{"formula": "Rb2BeF6 (rubidium beryllium fluoride)", "sg": "Fm-3m", "xc": "r2SCAN", "V/N [Å³/atom]": 16}
{"formula": "KTe3 (potassium telluride)", "sg": "Pmmn", "xc": "r2SCAN+rVV10", "computed bandgap [eV]": 0.0}
{"formula": "PrRuBN", "sg": "P4/nmm", "xc": "PBEsol, Reuss's bound at 300 K", "PBEsol-calculated K_Reuss at 300 K [GPa]": 186}
{"formula": "Li4SrP2", "sg": "R-3m", "xc": "a calculation of effective masses (r2SCAN on HSE06's structure, without spin-orbit coupling)", "minimum eigenvalue of the hole effective-mass tensor [m_e]": 0.49, "largest principal effective mass of holes [m_e]": 1.72, "VB1–VB2 splitting at the VBM [eV]": 0.00, "minimum energy separation to the next conduction band for states near the CBM [eV]": 1.22, "minimum energy spacing between the highest and second-highest valence bands near the band edge [eV]": 0.00}
{"formula": "K4H3(OH)", "sg": "Fmm2", "xc": "HSE06", "computed bandgap [eV]": 4.6}
{"formula": "RbClF4", "sg": "I4/mcm", "xc": "r2SCAN+rVV10", "net magnetic moment μ [μB per atom]": 0.0}
{"formula": "WSi2N4", "sg": "R3m", "xc": "DD-r2SCANH with spin-orbit coupling", "difference between the lowest direct and fundamental band gaps (E_dir − E_g) in DD-r2SCANH [eV]": 0.15}
{"formula": "NaLiSbBr4", "sg": "I-4m2", "xc": "r2SCAN+rVV10, from the optical spectrum", "Drude plasma energy ħω_p [eV]": 4.11}
{"formula": "ScNiSi3", "sg": "Cmmm", "xc": "r2SCAN", "net magnetic moment μ [μB per atom]": 0.0}
{"formula": "NaBi2O2Cl3", "sg": "I4/mmm", "xc": "an optimally tuned hybrid with spin-orbit coupling", "computed bandgap [eV]": 4.2}
{"formula": "Na6SnSb (sodium tin antimonide)", "sg": "P-3m1", "xc": "r2SCAN", "density [g/cm³]": 2.61, "ΔE vs. competing phases [meV per atom]": 34, "cohesion energy [eV/atom]": 1.90, "N(E_F) [per eV per atom]": 0.45}
{"formula": "Sc2Tl2C (scandium thallium carbide)", "sg": "P-3m1", "xc": "PBEsol with the coupling to phonons", "electronic heat capacity coefficient γ_el [mJ/(mol K²)]": 7.55}
{"formula": "KNbO2F2", "sg": "Cmc2_1", "xc": "r2SCAN+rVV10", "density [g/cm³]": 3.63, "cohesion energy [eV/atom]": 5.62}
{"formula": "TlLuZrF10", "sg": "P21", "xc": "r2SCAN", "formation enthalpy [eV/atom]": -3.5}
{"formula": "SrCuBi", "sg": "P63/mmc", "case": "element: Sr", "xc": "a learned potential, harmonic, on a structure that the potential relaxed and DFT didn't", "wavenumber of the lowest-lying q = 0 optical phonon computed with an ML potential (negative for an unstable mode) [cm-1]": 55, "highest zone-centre mode wavenumber from an ML force field neglecting LO/TO splitting [cm-1]": 162, "minimum phonon frequency over cell-doubling q-points with a machine-learned interatomic potential (negative values denote imaginary frequencies) [cm-1]": 36, "wavenumber of the largest imaginary mode from a machine-learned force field (written as negative, 0 if absent) [cm-1]": 0, "maximum phonon frequency (machine-learning potential) [cm-1]": 169, "average phonon frequency from a machine-learning interatomic potential [cm-1]": 101}
{"formula": "Ac(HF2)3", "sg": "Pm-3", "xc": "HSE06", "computed minimum direct band gap [eV]": 10.31, "density [g/cm³]": 5.35, "ΔE vs. competing phases [meV per atom]": -18}
{"formula": "PON (phosphorus oxynitride)", "sg": "I2_12_12_1", "xc": "HSE06, on the structure from r2SCAN", "high-frequency dielectric constant (HSE06)": 2.97}
{"formula": "YMg2SbO6", "sg": "R3", "xc": "r2SCAN", "net magnetic moment μ [μB per atom]": 0.0}
{"formula": "TiSiTe", "sg": "P4/nmm", "xc": "rev-vdW-DF2", "density [g/cm³]": 5.70, "ΔE vs. competing phases [meV per atom]": 3, "N(E_F) [per eV per atom]": 0.31}
{"formula": "LiMg2IO6", "sg": "R3", "xc": "r2SCAN, of the electrons alone, at long wavelengths", "refraction index": 1.758, "birefringence": 0.016}
{"formula": "Cs4TeS5", "sg": "P1", "xc": "r2SCAN+rVV10", "formation enthalpy [eV/atom]": -1.0}
{"formula": "Hg3CdAs2I2", "sg": "Pmc2_1", "xc": "r2SCAN+rVV10, averaged at 300 K", "mean hole effective mass m_h* [m_e]": 0.64}
{"formula": "PbIBr (lead bromide iodide)", "sg": "Pnma", "xc": "r2SCAN+rVV10", "density [g/cm³]": 6.81, "cohesion energy [eV/atom]": 2.91}
{"formula": "FeSe", "sg": "P4/nmm", "xc": "r2SCAN", "electron effective mass [m_e]": 2.69}
{"formula": "NaBaIrH6 (sodium barium iridium hydride)", "sg": "F-43m", "xc": "r2SCAN", "V/N [Å³/atom]": 13}
{"formula": "AgCdAsO4", "sg": "Fdd2", "xc": "TASK", "computed bandgap [eV]": 1.8}
{"formula": "CdGa2Te2Cl4", "sg": "P2/m", "xc": "r2SCAN+rVV10", "lowest Γ-point optical vibrational wavenumber [cm-1]": 34, "highest phonon frequency at Γ with the non-analytical term correction [cm-1]": 412}
{"formula": "SnO (stannous oxide)", "sg": "P2_1/c", "xc": "r2SCAN with independent particles and HSE06's gap", "ion-clamped dielectric constant within the independent-particle approximation (IPA)": 5.66, "variation of the optical absorption onset with polarisation [eV]": 0.47, "maximum theoretical power conversion efficiency (PCE) of a solar absorber layer 500 nm thick [%]": 12.4, "α(589 nm) [per μm]": 0.00}
{"formula": "KMgP (potassium magnesium phosphide)", "sg": "P4/nmm", "xc": "r2SCAN, of the electrons alone", "refraction index": 2.311, "birefringence": 0.222}
{"formula": "Y5S4 (yttrium sulfide)", "sg": "R-3m", "xc": "PBEsol, Reuss's bound at 300 K", "PBEsol-calculated K_Reuss at 300 K [GPa]": 82}
{"formula": "CsHfF5", "sg": "Amm2", "xc": "r2SCAN", "V/N [Å³/atom]": 18}
{"formula": "HfZrSe3 (hafnium zirconium selenide)", "sg": "C2/m", "xc": "r2SCAN", "integrated solar absorptance A_sol of an optically flat surface [%]": 55, "−Re(ε)/Im(ε) at a wavelength of 633 nm": 0.00, "reflectivity at 633 nm [%]": 30, "light transmittance τ_v for a 10-nm-thick layer [%]": 65}